Computed values

[binary-encounter-Bethe (BEB) theory on Hartree-Fock orbitals with an ωB97M-V threshold] gaseous YI2, name: yttrium diiodide (remark: not checked against measurements; Hartree-Fock's electronic state may differ from DFT's): total ionization cross section at an incident electron energy of 8 eV = 0.442 Å², total ionization cross section at an incident electron energy of 10 eV = 0.982 Å², total ionization cross section at an incident electron energy of 12 eV = 2.90 Å², total ionization cross section at an incident electron energy of 15 eV = 6.31 Å², total ionization cross section at an incident electron energy of 20 eV = 10.2 Å², total ionization cross section at an incident electron energy of 30 eV = 14.0 Å²
[binary-encounter-Bethe (BEB) theory on Hartree-Fock orbitals with an ωB97M-V threshold] gaseous Mo(C2H4)(CO)5, name: pentacarbonyl(ethylene)molybdenum (remark: not checked against measurements; Hartree-Fock's electronic state may differ from DFT's): total ionization cross section at an incident electron energy of 8 eV = 0.0383 Å², total ionization cross section at an incident electron energy of 10 eV = 0.825 Å², total ionization cross section at an incident electron energy of 12 eV = 1.82 Å², total ionization cross section at an incident electron energy of 15 eV = 3.33 Å², total ionization cross section at an incident electron energy of 20 eV = 6.70 Å², total ionization cross section at an incident electron energy of 30 eV = 13.7 Å²
[binary-encounter-Bethe (BEB) theory on Hartree-Fock orbitals with an ωB97M-V threshold] gaseous LaO, name: lanthanum monoxide (remark: not checked against measurements; Hartree-Fock's electronic state may differ from DFT's): total ionization cross section at an incident electron energy of 8 eV = 1.95 Å², total ionization cross section at an incident electron energy of 10 eV = 2.89 Å², total ionization cross section at an incident electron energy of 12 eV = 3.74 Å², total ionization cross section at an incident electron energy of 15 eV = 4.98 Å², total ionization cross section at an incident electron energy of 20 eV = 6.27 Å², total ionization cross section at an incident electron energy of 30 eV = 7.44 Å²
[binary-encounter-Bethe (BEB) theory on Hartree-Fock orbitals with an ωB97M-V threshold] gaseous TaCl3(OtBu), name: (tert-butoxo)trichlorotantalum (remark: not checked against measurements; Hartree-Fock's electronic state may differ from DFT's): total ionization cross section at an incident electron energy of 8 eV = 0.103 Å², total ionization cross section at an incident electron energy of 10 eV = 0.349 Å², total ionization cross section at an incident electron energy of 12 eV = 0.562 Å², total ionization cross section at an incident electron energy of 15 eV = 2.25 Å², total ionization cross section at an incident electron energy of 20 eV = 7.71 Å², total ionization cross section at an incident electron energy of 30 eV = 15.6 Å²